First-principles data

Crystal	Symmetry	Case	Functional	Remark	Result
bare NiO(100) surface	-	etch step CF3I(g) → CF3 (near the surface, with no covalent bond to it) + I (on 2 Ni) (CF3I breaking its C-I bond), A = 1.38 nm² per surface cell	HSE06-D3(BJ)//r2SCAN+rVV10	not checked against measurements; no Hubbard U; the product is barely a minimum	energy change from the separated reactants to the product 1.17 eV
mixed-dimer GaP(001)-(2×4) surface, otherwise clean	-	reaction AsH2C(CH3)3(g) + CH3* → AsHC(CH3)3* + CH4(g) (exchange with a surface group; the molecule's H atom bonds to the surface group's C atom, and the rest of the molecule stays on the surface) at a surface Ga atom, next to one H-capped P atom, supercell area 2.36 nm²	r2SCAN+rVV10	charges from the smooth valence density	Bader charge QB (reacting Ga, TS) 0.56 e; Bader charge QB (reacting C, TS) -0.41 e; Bader charge QB (reacting As, TS) 0.27 e; Bader charge QB (reacting H, TS) 0.15 e
bare, unpassivated (-111) surface of the monoclinic polymorph of ZrO2	-	surface Zr atom (bonded to 6 O, and to O of the adsorbate; 1.2 Å below the adsorbate-free surface's top heavy atom) beside reacted SiMe3(OH) (split into C3H9OSi (on Zr) and H (on O)), surface concentration Γ = 0.75 nm⁻²	r2SCAN ΔSCF on r2SCAN+rVV10 geometries	its lab check passed, but had no case like this; its calibration, in a metal, may not carry over; other products may be lower; less sure for a transition metal in a compound	Zr 3d5/2 binding energy (referenced to the vacuum level of the adsorbate-free surface, calibrated to one measured line) 186.50 eV
hexagonal titanium diboride	P6/mmm	AlB2-type, uniaxial tension along [10-10], other stress components relaxed	DFT (r2SCAN)	-	length of the most stretched B–B bond at 12.5% tensile strain 2.033 Å; length of the most stretched B–B bond at 15% tensile strain 2.139 Å; length of the most stretched B–B bond at 16.2% tensile strain 2.195 Å; length of the most stretched B–B bond at 17.5% tensile strain 2.257 Å
decomposition of HCHO* to CH2* + O* over Ir(111) in the presence of coadsorbed cyclopentadienyl (Cp) at 1.9 nm⁻²	-	lateral cell area: 1.61 nm²	optB88-vdW//rev-vdW-DF2	not checked against measurements; an adsorbed state may be short-lived; the layer has a lower arrangement that the search missed	ΔEr (each adsorbed species calculated separately) -0.10 eV
amorphous In-Zn mixed oxide with a molar In-to-Zn ratio of 1:2	-	O atom (bonded to 1 In and 3 Zn; 3.91 Å from the defect) at interstitial H (charge -1; as a hydroxyl; nearest metals Zn at 2.3 Å, In at 2.4 Å, Zn at 2.5 Å, Zn at 2.6 Å and In at 3.1 Å)	HSE06 on r2SCAN geometries	such values missed their lab check; a learned potential made the glass; it may ionize in a larger cell; metals trap two of the electrons, and in HSE06 such forms are almost never as stable as charge +1; includes a lasting rearrangement of the glass; the sign means little, as η is near 1	¹⁷O quadrupolar coupling constant C_Q -2.50 MHz
CH3CH2OH adsorbed on Ru(0001) precovered with 2,4-dimethylpentadienyl at 1.3 per nm²	-	1.59 nm² cell, dmpd: 2,4-dimethylpentadienyl	rev-vdW-DF2	-	shortest O–Ru bond length between adsorbate and surface 2.34 Å; longest carbon-hydrogen bond length in the adsorbate 1.11 Å; d(C–C) in the adsorbate 1.51 Å; d(C–O) in the adsorbate 1.46 Å; d(O–H) in the adsorbate 0.99 Å
hexagonal tungsten carbide	P-6m2	Sc diffusion by exchange with a vacancy, substituting for W, as a complex with a vacant W site	DFT (r2SCAN)	not checked against measurements; may not be converged with the cell's size	vacancy–solute binding energy, positive for attraction 0.75 eV
a single N adatom on W(100)	-	-	transition-state theory on PBEsol with r2SCAN+rVV10's prefactor	the same calculation in r2SCAN+rVV10 missed its lab check on barriers; probably depends on the cell's size	rate constant k_hop(25 °C) per path, easiest direction 0.0081 s⁻¹; rate constant k_hop(100 °C) per path, easiest direction 7.9 s⁻¹; rate constant k_hop(250 °C) per path, easiest direction 20000 s⁻¹; rate constant k_hop(400 °C) per path, easiest direction 1.5e+06 s⁻¹
dried amorphous SiO2, with strained, exposed Si and 1.4 free OH per nm²	-	reaction O-H* + AlMe3 → O-AlMe2* + CH4 (first ligand exchange), lateral cell area of 1.45 nm²	HSE06-D3(BJ)//r2SCAN+rVV10	r2SCAN+rVV10 missed its lab check on barriers; one patch of a glass that a learned potential made	energy barrier measured from the adsorbed state 0.40 eV; ETS − E(separated reactants) -0.67 eV; barrier for the back reaction of the adsorbed products 1.74 eV
amorphous Al2O3 (7.2 F nm⁻²)	-	ligand transfer F* + Zn(CH3)2 → CH3* + ZnF(CH3), which hands CH3 to a top Al atom (originally bonded to 2 O and 2 F), A = 1.11 nm² per surface cell	HSE06-D3(BJ)//r2SCAN+rVV10	not checked against measurements; one patch of a glass that a learned potential made; the surface is metastable, as it has a lower form	binding energy of the reactant on the surface before reaction (negative if bound) -0.63 eV; energy of the separated products relative to the separated reactants 0.67 eV; reaction energy from the separated reactants to the adsorbed products, before desorption -1.05 eV; energy of the desorbed gaseous product relative to its adsorbed state 1.73 eV
gas-phase ligand-exchange reaction ScBr3 + Ga(CH3)3 → Sc(CH3)Br2 + Ga(CH3)2Br	-	-	collision-limit rate theory on ωB97M-V//ωB97X-D3(BJ)	not checked against measurements; no saddle was found, and the real rate may be far lower	upper bound on log10 k_HPL at 100 °C (k in cm³/molecule/s) -15.8; upper bound on log10 k_HPL at 200 °C (k in cm³/molecule/s) -14.1; upper bound on log10 k_HPL at 300 °C (k in cm³/molecule/s) -13.0; upper bound on log10 k_HPL at 400 °C (k in cm³/molecule/s) -12.2
H/Si(001)-(2×1)	-	band of the bend of SiH bonded to two Si and Sn (the lower in wavenumber of 2 such; one mode per cell) at the reacting site after the step H* + H* → H2(g) (at neighbouring atoms of two dimers in one row (Si-H and Sn-H)), A_cell = 2.4 nm²	DFT (PBEsol)	the product may have lower forms	harmonic normal-mode frequency 553 cm^-1
bilayer of WSiGeN4 (N-Si-N-W-N-Ge-N from the bottom) on MoSi2N4 in AbBcBbA CaAbAaC stacking	-	bottom-up stacking notation, uppercase anions, strained into a commensurate 1×1 cell	rev-vdW-DF2 with spin-orbit coupling	not checked against measurements	calculated band gap 1.2 eV
diamond (carbon)	-	complex of substitutional S and substitutional S, charge -1, Cs symmetry, atom: the defect's S, with 6 C and 1 S as neighbours	DFT (r2SCAN)	-	Einstein wavenumber ν̃_E in the stiffest direction with the remaining atoms held fixed 781 cm^-1; middle principal Einstein frequency of the atom with the rest of the lattice held fixed 605 cm^-1; ν̃_E (softest axis, all other atoms fixed) 505 cm^-1
trigonal yttrium oxyfluoride	-	Ca substituting for Y	hybrid DFT (HSE06)	-	nearest-neighbour distance dNN of Ca (neighbour: F), charge +2 2.21 Å; distance of the Ca atom from the lattice site, charge +2 0.46 Å; nearest-neighbour distance dNN of Ca (neighbour: O), charge +1 2.24 Å; distance of the Ca atom from the lattice site, charge +1 0.37 Å
RhCl(PF3)2* → RhCl(PF3)* + PF3* on Rh(111) precovered with 5.1 O atoms/nm²	-	lateral cell area: 1.57 nm²	r2SCAN+rVV10//rev-vdW-DF2	the same calculation in rev-vdW-DF2 missed its lab check on clean surfaces' barriers; the barrier may be too high, as the path starts above the reactants' lowest state; the slab's lower magnetic state isn't used	forward barrier Ea,fwd, referenced to the adsorbed reactant 0.51 eV; apparent activation energy relative to the gas-phase reactant -2.58 eV; change in transition-state energy from the clean surface, with both energies relative to the gas 1.09 eV
an O vacancy near the interface of Hf0.5Zr0.5O2/SiO2 on Si(001)	-	2.2 Å into the amorphous SiO2 from interface 4, the lower (001) face of Si against SiO2, at a site bonded to 2 Si	hybrid DFT (HSE06)	one site in one model; this method missed its lab check	one third of the trace of the 29Si hyperfine tensor A, atom with the most spin, charge state +1 -1209.6 MHz
reaction Al(CH3)2ClI* → Al(CH3)ClI* + CH3* on Al-terminated D0₂₃-ZrAl3(110)	-	-	rev-vdW-DF2	this method missed its lab check	forward barrier Ea,fwd, referenced to the adsorbed reactant 1.02 eV
PtAl2	Fm-3m	interstitial S, most stable site, S takes a site of Pt and pushes that atom out, S next to 8 Al, host Pt displaced off the lattice sites, S taken from S2 gas	PBEsol on rescaled r2SCAN geometries	not checked against measurements; the lowest interstitial has a host atom off its site, which may take a high barrier to reach; in the undisturbed crystal it would dissolve less, bind to vacancies much more strongly and perhaps move faster	dissolution energy neglecting zero-point vibrations -1.14 eV; solution energy with zero-point vibrational energy (ZPVE) evaluated at the r2SCAN level -1.13 eV
gaseous AsH(NEtMe)2	-	name: bis(ethylmethylamino)arsine	G0W0@ωB97X-D3(BJ)//ωB97X-D3(BJ)	-	ionization energy of occupied level 13, counted from the highest, degenerate levels grouped 18.3 eV; ionization energy of occupied level 14, counted from the highest, degenerate levels grouped 19.4 eV
C replacing O, plus added H, near the interface of an amorphous HfO2 layer on amorphous InGa3Zn2O8	-	0.1 Å into the a-HfO2 from interface 1	hybrid DFT (HSE06)	one site in one model; includes a wider rearrangement of the stack; its depth differs with its charge; not checked against measurements	H binding energy at fixed charge state q = +4 (free-atom reference, positive = bound) 1.70 eV; H binding energy at fixed charge state q = +2 (free-atom reference, positive = bound) 2.35 eV; H binding energy at fixed charge state q = +1 (free-atom reference, positive = bound) 3.60 eV
SiH3SiHSiH3 adsorbed on Si-terminated NiSi2(111) precovered with 15.6 Ni per nm²	-	lateral cell area: 1.15 nm²	rev-vdW-DF2	this method missed its lab check on clean surfaces; the surface itself rearranges; an adsorbate has partly split; an adsorbed state may be short-lived	reaction energy of formation from gaseous SiH4 and gaseous H2 -2.75 eV; adsorption energy difference from the bare surface (positive if weaker) -1.90 eV
gaseous MnEt(CO)4	-	name: tetracarbonyl(ethyl)manganese	ωB97M-V//ωB97X-D3(BJ)	-	weight of Mn-centered 3d orbitals in the rearranged anion's excess-electron orbital 46 %; weight of C-centered 2p orbitals in the rearranged anion's excess-electron orbital 28 %; weight of O-centered 2p orbitals in the rearranged anion's excess-electron orbital 13 %; weight of C-centered 2s orbitals in the rearranged anion's excess-electron orbital 5 %; share of the molecular orbital holding the rearranged anion's excess electron that falls outside the free atoms' occupied shells 5 %; √⟨r²⟩ for the orbital holding the added electron in the rearranged anion 1.7 Å